At the RPBE//rev-vdW-DF2 level, SiH2N(CH3)2/Ti5Si3(0001) with mixed Si/Ti termination (remark: the same calculation in rev-vdW-DF2 missed its lab check; the program warned about an electronic state) shows a reaction energy of formation from gaseous CH4, NH3, SiH4 and H2 of 0.41 eV.
According to DFT-LDA, wurtzite GaN with Mg on 2.08% of the cation sites and O on 2.08% of the anion sites (stress-free, one quasi-random Ga47MgN47O cell) (remark: the same calculation in r2SCAN+rVV10 missed its lab check) has an optical dielectric constant normal to the c-axis of 5.61 and a high-frequency dielectric constant parallel to the c axis of 5.77.
According to r2SCAN meta-GGA, the point defect Al_Si in beta-silicon nitride (charge -1) has a mean Bader charge on 4 N atoms at 1.8 Å from the defect centre of -2.32 e, a mean Bader charge on 2 Si atoms at 2.9 Å from the defect centre of 3.09 e, a mean Bader charge on 4 Si atoms at 3.0 Å from the defect centre of 3.08 e, a mean Bader charge on 2 Si atoms at 3.1 Å from the defect centre of 3.09 e, a Bader charge of one N atom 3.1 Å from the defect center of -2.32 e and a Bader charge of one N atom 3.3 Å from the defect center of -2.32 e.
At the r2SCAN+rVV10 on rescaled rev-vdW-DF2 geometries level, a single Pt_Al defect in the first atomic layer of NiAl(110) (Al/Ni termination) (remark: the same calculation in rev-vdW-DF2 missed its lab check on pure metals) shows a substitutional formation energy E_form (Pt supplied by solid platinum, Al removed to solid aluminum) of 0.92 eV and a solute segregation energy (zero at the corresponding site 4.2 Å deep, negative where this site is more stable) of 0.15 eV.
At the r2SCAN with half a core hole level, an O atom (neighbours Ga at 1.83 Å (which has 4 O), Ga at 1.87 Å (3 O), Zn at 1.90 Å (4 O); 3.48 Å from the defect) at an O vacancy (charge 0; the missing O was bonded to 3 In and 1 Ga; nearest metals In at 1.5 Å, Ga at 1.8 Å, In at 2.6 Å, In at 2.7 Å and Ga at 3.2 Å) in low-density amorphous structure of InGaZnO4 at 5.53 grams per cubic centimetre (1 eV broadening, energy scale calibrated to ZnO's measured peak) (remark: such values missed their lab check; a learned potential made the glass; includes a lasting rearrangement of the glass) shows a photon energy at which the O K-edge absorption cross section first reaches 0.25 Mb of 532.48 eV, a centroid energy of the O K-edge absorption spectrum between 528 and 548 eV of 539.46 eV and an O K-edge XAS peak position (only peak) of 537.6 eV.
At the transition-state theory on optB88-vdW//r2SCAN+rVV10 level, the reaction [C4H4N]* + MoO2Cl2 → Cl* + [C4H4N]MoO2Cl* at a full inhibitor layer of pyrrole (bound by pyrrole → C4H4N* + ½ H2; 4.6 per nm²) on clean (110) surface of molybdenum (1.54 nm² cell, gas at 10 Pa) (remark: not checked against measurements; from a constrained structure, not a true saddle; the adsorbed precursor is ionized, so this holds only at about one per cell; the product can fall back, so it assumes a further step that takes 1 s; with estimated vibrations) shows a log10 of the net rate per site in s⁻¹ at 250 °C, for this reaction in the absence of competing ones of -11.3, a log10 of the net rate per site in s⁻¹ at 400 °C, for this reaction in the absence of competing ones of -12.0 and a log10 of the net rate per site in s⁻¹ at 550 °C, for this reaction in the absence of competing ones of -12.4.
According to RPBE//r2SCAN+rVV10, the etch step (*O)SiF3 + MeOH(g) → *OH + SiF3(OCH3)(g) (MeOH breaking the last Si-O back bond; once the site has reacted with 2 HF) on amorphous SiO2 with a surface OH concentration of 4.1 × 10¹⁴ cm⁻² (at the Si that starts bonded to F at 1.56, F at 1.57, F at 1.57 and O at 1.60 Å, whose 1.60 Å bond breaks, 1.45 nm² cell) (remark: not checked against measurements; a better way to the gas may need less; one patch of a glass that a learned potential made; one site of one small amorphous model; the surface is metastable, as it has a lower form) has a desorption energy of the gas-phase product of 0.10 eV.
At the LAK on r2SCAN geometries level, an O atom (bonded to 3 In and 1 Zn; 3.52 Å from the defect) at an O vacancy (charge +2; the missing O was bonded to 4 In; nearest metals In at 2.1 Å, In at 2.3 Å, In at 2.6 Å, In at 2.7 Å and Zn at 3.0 Å) in amorphous indium zinc oxide with an atomic In:Zn ratio of 1:1 (remark: such values missed their lab check; a learned potential made the glass; includes a lasting rearrangement of the glass) shows a ¹⁷O quadrupole coupling constant (C_Q) of -2.29 MHz.
According to r2SCAN + a Boltzmann size-effect model, tetragonal zirconium trialuminide ((110) top surface, current in that plane and perpendicular to [1-10], single crystal with fully diffuse surfaces, D023 structure) (remark: not checked against measurements; its bulk resistivity comes from a calculation that missed its lab check) has an electrical resistivity as a 5 nm thin film at 295 K of 54.6 μΩ cm, an electrical resistivity as a 10 nm thin film at 295 K of 36.5 μΩ cm and an electrical resistivity as a 20 nm thin film at 295 K of 26.2 μΩ cm.
According to r2SCAN on r2SCAN+rVV10 geometries, a free-standing (101) film of 8 cation layers cut from polar orthorhombic (Pca21) Hf0.5Zr0.5O2 (polar axis c, Hf and Zr in alternate planes, with 2 H2O taken up on each face and 1 × (H⁺ taken off on the positive face and H⁺ added on the negative face) per 37 Å² cell) (remark: not checked against measurements) has a surface energy σ (mean of both faces, relative to the crystal and free H2O at 0 K) of 0.2 J m-2, a relative energy ΔE taking the bulk m-phase (P21/c) and isolated H2O at 0 K as zero of 118.4 meV per cation, a bulk energy difference ΔE, parent phase minus monoclinic (P21/c) phase of 54.6 meV per cation and a H2O adsorption energy per cell relative to the bare film (negative = favorable) of -7.943 eV.
According to transition-state theory on r2SCAN+rVV10 (no better than guessing on published processes), the initial uptake of bis(ethylbenzene)molybdenum after the inhibitor pyridine (100 Pa; a full layer wherever it stays) on bare TiN(100) versus amorphous SiO2 with 4.1 OH per nm² (precursor at 10 Pa) (remark: this method missed its lab check on sticking probabilities; first steps on ideal surfaces, not a film's selectivity; one patch of a glass that a learned potential made; the limits are for a further step that takes 1 s or no time; the slab has a lower form; this approach missed its lab check on selectivity; uptake on SiO2 is rough; uptake on TiN(100) is rough) has a lower limit of the base-10 logarithm of the rate of uptake on TiN(100) relative to that on SiO2 at 150 °C of -22.4, a lower limit of the base-10 logarithm of the rate of uptake on TiN(100) relative to that on SiO2 at 250 °C of -18.1, a lower limit of the base-10 logarithm of the rate of uptake on TiN(100) relative to that on SiO2 at 350 °C of -15.2, an upper limit of log10 of the uptake rate on TiN(100) over that on SiO2 at 150 °C of -20.9, an upper limit of log10 of the uptake rate on TiN(100) over that on SiO2 at 250 °C of -14.2 and an upper limit of log10 of the uptake rate on TiN(100) over that on SiO2 at 350 °C of -9.7.
According to PBEsol ΔSCF on r2SCAN+rVV10 geometries, an O atom (in C2H6AlO3; bonded to 2 O) of the adsorbed product of the step O-AlMe2* + O3 → O-AlMe(OOOMe)* (earlier: AlMe3 monomer binds at O-H and loses Me as CH4) on hydroxylated α-Al2O3(0001), with 15.3 bridging OH per nm² (coverage 0.73 per nm²) (remark: not checked against measurements; the product may have lower forms; less sure, as electrons probably drifted into a level that the hole pulls down) has a core-level O 1s binding-energy shift (relative to O bonded to 2 O in gaseous O3) of -8.70 eV.
At the r2SCAN with semicore states level, an O atom (bonded to 3 In and 1 Ga at 1.87 to 2.22 Å) in amorphous In-Ga-Zn oxide (In:Ga:Zn = 4:2:3) (defect-free, quenched sample 3) (remark: such values missed their lab check; a learned potential made the glass) shows a ¹⁷O quadrupole coupling constant (C_Q) of -2.11 MHz.
At the transition-state theory on rev-vdW-DF2//r2SCAN+rVV10 (no better than guessing on published processes) level, the initial uptake of MoCl5 after the inhibitor trimethylamine (100 Pa; a layer with a one-molecule gap in each cell wherever it stays) on bare W(110) versus amorphous Si3N4 with 4.3 NH2 and 4.3 NH per nm² (precursor at 10 Pa) (remark: this method missed its lab check on sticking probabilities; first steps on ideal surfaces, not a film's selectivity; one patch of a glass that a learned potential made; the limits are for a further step that takes 1 s or no time; the slab has a lower form; this approach missed its lab check on selectivity; uptake on Si3N4 may be too high; uptake on W(110) is rough) shows a minimum log10 ratio of the uptake rate on W(110) to that on Si3N4 at 550 °C of 0.4 and an upper estimate of log10 of the uptake rate on W(110) relative to Si3N4 at 550 °C of 1.4.
At the r2SCAN+rVV10 level, rock-salt MgO with 4 Be for Mg in 16 formula units (one quasi-random cell, (111) film at +1% biaxial strain, space group P1, pseudocubic axes a ≤ b ≤ c) (remark: this method missed its lab check; for one orientation of the dopants; r2SCAN+rVV10 missed a lab check of how strain shifts anatase's soft mode) shows a soft-mode frequency along the a axis of 396 cm⁻¹, a b-axis soft-mode frequency of 416 cm⁻¹, a soft-mode wavenumber along c of 442 cm⁻¹, an a-axis soft-mode contribution normalized to the a-axis ionic dielectric constant of 0.10, a relative contribution of the soft mode to the lattice dielectric constant along b of 0.07 and a relative contribution of the soft mode to the lattice dielectric constant along c of 0.12.
At the PBE0-D3(BJ)/SMD//B3LYP-D4 level, the aqueous cleavage of the Si-N bond of Si(NHSiH3)3-NH2 (a cluster model of silicon nitride) by OH⁻ (3 further explicit waters, etchant at 1 mol/L, associative path) (remark: this method missed its lab check; in ωB97M-V/SMD it lies below a neighboring minimum, so is no barrier from that side) shows a G(TS3, Si-N breaking + H transfer) − G(separated reactants) at 25 °C of 14.0 kJ/mol.
According to HISS, the point defect N_O in monoclinic hafnium oxide in P2_1/c, #14 (on the O site with 3 Hf neighbours at a mean 2.08 Å, net spin 0 μB at charge +1 and 1 μB at charge 0) (remark: one charge is never the lowest (negative U); a lower electronic state was found; from an extrapolated curve; such values missed their lab check) has a relaxation energy in charge state 0, from the equilibrium geometry of charge state +1 of 4.81 eV.
According to r2SCAN-D4/SMD//B3LYP-D4, the aqueous-phase H3PO4 attack that cleaves the Hf–O bond of the Hf-silicate model cluster Hf(OH)3-OSi(OH)3 (3 further explicit waters, etchant at 1 mol/L, a path on which the metal first binds the new group) (remark: this method missed its lab check; the change with temperature is unreliable; the metal has fewer neighbors than in many solids, so may react far more easily than its film; the metal may hold too few waters; ωB97M-V's barriers on metals are below measured ones; forms with a further bridge, which can be much lower, were left out) has a log10 of the Eyring rate constant per bond (s⁻¹) at 80 °C and 1 M etchant of 4.6 and a log10 of the Eyring rate constant per bond (s⁻¹) at 160 °C and 1 M etchant of 6.1.
At the ωB97X-D3(BJ) level, gaseous SiH(OEt)3⁺ (doublet, cation of: triethoxysilane) shows a lowest Hirshfeld spin population on one ethoxo ligand of 0.01 and a highest Hirshfeld spin population on one ethoxo ligand of 0.91.
According to optB88-vdW//rev-vdW-DF2, RuO(EtCp) adsorbed on Ru(0001) (remark: the same calculation in rev-vdW-DF2 missed its lab check) has a formation energy ΔEf with respect to solid ruthenium and gaseous CH4, H2O and H2 of 5.70 eV.
According to a mean-field microkinetic model on RPBE//rev-vdW-DF2 (worse than guessing on published processes), thermal atomic layer deposition of Rh on Rh(111) from RhH(PF3)4 and H2O2, with RhH(PF3)4 dosed first (doses: 10 Pa for 2 s then 100 Pa for 10 s, with 5 s purges) (remark: this model missed its lab check; no growth of Rh; that may be false, as this functional puts deposition too far uphill) has a net Rh growth per cycle at 100 °C of 0.00 atoms/nm² and a net Rh growth per cycle at 400 °C of -0.083 atoms/nm².
According to RPBE//rev-vdW-DF2, the Langmuir–Hinshelwood reaction IrCl3* + SiI3* → IrCl2* + SiClI3* on the Si termination of IrSi(011) (axis convention b < a < c) (remark: a bond is so stretched that an adsorbate may be little more than its pieces; a lower path, on which other bonds change too, may exist; the barrier may be far too high, as the path may not begin at the reactant's lowest pose; further bonds break past the saddle) has an activation energy Ea (reference: reactants adsorbed separately) of 1.15 eV.
At the LAK + defect scattering theory level, the point defect P_i in tungsten (W) in Im-3m, #229 (remark: spin-orbit coupling would change it) shows a dρ_0/dc (c → 0) of 19.0 μΩ cm per at.%.
At the r2SCAN meta-GGA level, a Zn atom (bonded to 4 O; 3.90 Å from the defect) at interstitial H (charge -1; as H on metal; nearest metals In at 1.9 Å, Zn at 2.0 Å, In at 2.0 Å, Ga at 3.2 Å and In at 3.5 Å) in amorphous mixed oxide of indium, gallium and zinc in the atomic proportions 4:1:1 (remark: not checked against measurements; a learned potential made the glass; usually not the lowest form at this charge; without the cell's charged background, about 0.2 eV higher per unit of positive charge; with the core hole its sign may differ) shows an initial-state Zn 1s core-level binding energy shift relative to the Zn average in the defect-free film of 0.14 eV and a defect-induced initial-state shift in the Zn 1s binding energy of the same atom of -0.04 eV.